Calculated properties

1. Pt2PdAl (space group P4/mbm), neutral Pd vacancy, 32-atom cell: DFT-HSE06 N(E) within ~0.4 eV of EF 0.423 states/eV per atom
2. Ag1 In1 Pd2 Sc4 (space group R-3m, no. 166), neutral Sc-on-In antisite, cell size N_atoms = 32: DFT-r2SCAN (remark: doubtful: the average over energy may be far from the value at the Fermi level itself, and can even change the other way) N(E) within ~0.4 eV of EF 0.797 states/eV per atom
3. Mg4Rh2AuCu (space group R-3m): GAM N(E) within ~0.4 eV of EF 0.399 states/eV per atom
4. Cu3 Ta1 (space group P4/mmm, no. 123), neutral Cu monovacancy (8-fold site), cell size N_atoms = 32: r²SCAN+D3(BJ)-ATM+SOC N(E) within ~0.4 eV of EF 0.575 states/eV per atom
5. Hf1 Nb1 Te4 (space group P-3m1, no. 164), neutral Hf-on-Nb antisite, cell size N_atoms = 24: r²SCAN+rVV10 N(E) within ~0.4 eV of EF 0.431 states/eV per atom
6. Bi1 F2 Sr2 (space group I4/mmm, no. 139), neutral Bi self-interstitial, cell size N_atoms = 25: r²SCAN+D4+SOC N(E) within ~0.4 eV of EF 0.193 states/eV per atom
7. Mo5 Ta3 (space group I4mm, no. 107): revTPSS N(E) within ~0.4 eV of EF 0.529 states/eV per atom
8. Fe1 Ga1 Mn1 (space group I4mm, no. 107), Ni at the Fe position, 20% Ni substitution: AM05 N(E) within ~0.4 eV of EF 0.917 states/eV per atom, spin polarization ratio near the Fermi energy 14.87 %, total spin magnetic moment of the cell 3.269 μ_B, largest local spin magnetic moment μ_spin 1.049 μ_B
9. Ti9Ta2Pd16 (space group Fmm2), far pair: DFT-r2SCAN N(E) within ~0.4 eV of EF 0.751 states/eV per atom, pair interaction energy (negative = attractive) 0.138 eV
10. Mo10 W1 (space group C2/m, no. 12): DFT-r2SCAN N(E) within ~0.4 eV of EF 0.589 states/eV per atom
11. δ-MoN (space group P6₃mc, no. 186), La at the Mo position (site 1 of 2), substituted fraction x = 1/16: DFT-PBEsol N(E) within ~0.4 eV of EF 0.461 states/eV per atom
12. FeIr2 (space group P21/m), neutral Fe vacancy, 24-atom cell: DFT-PBEsol N(E) within ~0.4 eV of EF 1.089 states/eV per atom, spin polarization ratio near the Fermi energy 1.13 %, total spin magnetic moment of the cell 1.843 μ_B, largest local spin magnetic moment μ_spin 2.436 μ_B
13. Co3 Ir3 W2 (space group P-6m2, no. 187), Rh at the Ir position, 16.7% Rh substitution: DFT-r2SCAN N(E) within ~0.4 eV of EF 0.542 states/eV per atom, spin polarization ratio near the Fermi energy -5.71 %, total spin magnetic moment of the cell 6.496 μ_B, largest local spin magnetic moment μ_spin 1.305 μ_B
14. Bi1 Ga1 Sr1 (space group Pnma, no. 62): DFT-PBEsol N(E) within ~0.4 eV of EF 0.193 states/eV per atom
15. C4 Hf1 Nb4 W1 (space group P-1, no. 2), neutral C monovacancy (next to 1 Hf, 3 Nb and 2 W), cell size N_atoms = 30: r²SCAN+SOC N(E) within ~0.4 eV of EF 0.369 states/eV per atom
16. P2 Sc3 (space group Pnma, no. 62), As at the P position (8-fold site), 6.25% As substitution: r²SCAN+D3(BJ)+SOC N(E) within ~0.4 eV of EF 0.679 states/eV per atom
17. half-Heusler MgCuSb (space group F-43m), neutral Mg vacancy, 24-atom cell: DFT-r2SCAN N(E) within ~0.4 eV of EF 0.206 states/eV per atom
18. Cr3 Si1 (space group Pm-3n, no. 223): r²SCAN+SOC N(E) within ~0.4 eV of EF 0.648 states/eV per atom
19. Ba4Ag2N (space group P21/m): r²SCAN+SOC N(E) within ~0.4 eV of EF 0.663 states/eV per atom
20. In2 Pt1 (space group Fm-3m, no. 225), Sn at the Pt position, 12.5% Sn substitution: optB88-vdW N(E) within ~0.4 eV of EF 0.413 states/eV per atom
21. In1 Ir2 O6 (space group P-31m, no. 162): DFT-PBEsol N(E) within ~0.4 eV of EF 0.731 states/eV per atom, spin polarization ratio near the Fermi energy -1.84 %, largest local spin magnetic moment μ_spin 0.222 μ_B
22. Th2CuAgAs2O2 (space group P-4m2): DFT-r2SCAN N(E) within ~0.4 eV of EF 0.028 states/eV per atom, mixing enthalpy with respect to P4/nmm ThCuAsO and P4/nmm ThAgAsO 26.14 meV atom⁻¹
23. CoCu6Al (space group Pmmm): HSEsol N(E) within ~0.4 eV of EF 0.261 states/eV per atom, largest local spin magnetic moment μ_spin 2.021 μ_B
24. PtNi2Sn4 (space group R-3m): DFT-r2SCAN N(E) within ~0.4 eV of EF 0.340 states/eV per atom